Calculated properties

We ran ωB97M-V//ωB97X-D3(BJ) on the gas-phase dissociative ionization e⁻ + SiBr(NMe2)3 → SiBr(NMe2)2⁺ + NMe2 + 2 e⁻ (remark: not checked against measurements) and found that its thermochemical threshold E_th(0 K) is 9.93 eV. When an N vacancy near the interface of Si3N4 on the polar faces of GaN (1.2 Å into the amorphous Si3N4 from interface 1, the Ga face, (0001), of GaN against Si3N4, total charge +1, reaction: the N vacancy + H2 → 2 H on its cations) is calculated with r2SCAN + transition-state theory with a kT/h prefactor (remark: one path at one site in one model; not checked against measurements), the log10(k_forward [s⁻¹]), ZPE included, at 125 °C is 6.6, the log10(k_forward [s⁻¹]), ZPE included, at 400 °C is 9.4, the log10(k_rev/s⁻¹) with zero-point energy correction at 125 °C is -15.6 and the log10(k_rev/s⁻¹) with zero-point energy correction at 400 °C is -3.7. We ran HSE06 on r2SCAN+rVV10 geometries on a 5-layer stack of WSe2 in AbA BcB CbC BcB AbA stacking (sites labeled bottom to top, uppercase for anions and lowercase for cations) (remark: not checked against measurements) and found that its computed VBM–CBM gap is 1.6 eV. We ran r2SCAN ΔSCF on r2SCAN+rVV10 geometries on a surface Ru atom (bonded to 9 Ru, and to 2 C of the adsorbate; level with the adsorbate-free surface's top heavy atom; one of 2 alike) beside intact adsorbed pyridine on clean Ru(0001) (adsorbed at a surface density of 0.99 × 10¹⁴ per cm²) (remark: its lab check passed, but had no case like this) and found that its Ru 3d5/2 XPS peak position on a Fermi-referenced binding-energy scale calibrated with one measured line is 279.73 eV, its ruthenium 3d5/2 core-electron binding energy shift (ΔCEBE) from the same level in the substrate is -0.27 eV, its Ru 3d5/2 BE shift from the substrate line (initial-state part only) is -0.26 eV and its Ru 3d5/2 XPS shift due to final-state effects, measured from the substrate's own peak is -0.01 eV. We ran ωB97X-D3(BJ) on gaseous APTES⁺ (doublet, cation of: (3-aminopropyl)triethoxysilane) and found that its maximum Hirshfeld N_α − N_β on one O atom is 0.03 and its Hirshfeld N_α − N_β for each CH3 group is 0.00. When a Ga atom (neighbours O at 1.88, 1.88, 1.97 and 2.02 Å; H at 1.79 Å; nearest metal Zn at 2.94 Å; 1.53 Å from the defect) at an O vacancy holding one H (charge +1; as H on metal; the missing O was bonded to 2 In and 1 Ga; nearest metals Ga at 1.5 Å, In at 2.2 Å, In at 2.7 Å, Ga at 3.5 Å and Ga at 3.6 Å) in a-InGaZnO4 cooled at a rate of 270 × 10¹² K/s is calculated with r2SCAN ΔSCF (remark: not checked against measurements; a learned potential made the glass; without the cell's charged background, about 0.2 eV higher per unit of positive charge), the Ga 2p binding energy relative to the average for gallium in the defect-free film is 0.29 eV. We ran HSE06-D3(BJ)//r2SCAN+rVV10 on the reaction SiH2CH3* + H* → SiH2* + CH4(g) (elimination from an adsorbed fragment; the group's CH3 leaves with the other site's H) at neighbouring atoms of two dimers in one row (Ge-SiH2CH3 and Ge-H) on hydrogen-passivated (2×1) reconstruction of the silicon (001) surface, outside the reaction site (surface cell area 2.36 nm²) (remark: not checked against measurements; the path's product lies well above the lowest) and found that its ΔE_rxn (separated products) is 2.15 eV, its energy of reaction to the adsorbed products (desorption not included) is 1.97 eV and its desorption energy E_des (gaseous product) is 0.19 eV. We ran ωB97M(2) with measured sublimation enthalpies and rev-vdW-DF2's formation energy of the solid on the reaction Ir(acac)3(g) + 9/2 Al(CH3)2Cl(g) → IrAl3(s) + 3/2 AlCl3(g) + 3 CH2CCHCCH(g) + 6 CO(g) + 27/2 H2(g) + 3 CH3(g) (acac: acetylacetonate) (remark: the same calculation in ωB97M-V missed its lab check) and found that its reaction enthalpy at 298 K is 23.83 eV. We ran LAK on r2SCAN geometries on a Zn atom (bonded to 4 O at 1.97 to 2.05 Å) (the lower in coupling of 2 such) in a-In–Ga–Zn–O with cation ratio In:Ga:Zn = 5:1:6 (defect-free quenched configuration #1) (remark: such values missed their lab check; a learned potential made the glass) and found that its ⁶⁷Zn quadrupole coupling C_Q (eQV_zz/h) is -18.7 MHz. We ran r2SCAN on Cl interstitial in 2:1:2 (In:Ga:Zn) amorphous In-Ga-Zn oxide (site with chloride when q = -1, Cl–Zn and Cl–Ga bond lengths 2.26 and 2.37 Å respectively, n-type limit with E_F at the CBM, vs. 1/2 Cl2) (remark: a learned potential made the glass; not checked against measurements; one site in one model; includes a lasting rearrangement of the glass) and found that its formation energy at charge -1 is -0.29 eV. We ran LDA on a parallel bilayer of WS2 midway between AbA BcB and AbA CaC stacking (sites lettered from the bottom, anions in capitals, in an applied vertical field D/ε0, positive upward, atoms held fixed) (remark: not checked against measurements) and found that its energy relative to AbA BcB stacking under an applied field of 2 V/nm is 16.80 meV per unit cell. When a C atom (bonded to 3 H and C; one of 2 alike) of intact adsorbed ZnEt2 on bare α-Al2O3(0001) (coverage 0.73 per nm²) is calculated with PBEsol ΔSCF on r2SCAN+rVV10 geometries (remark: not checked against measurements; at best metastable, as a reacted form is lower), the core-level C 1s binding-energy shift (relative to C bonded to 3 H and C in gaseous ZnEt2) is -0.25 eV.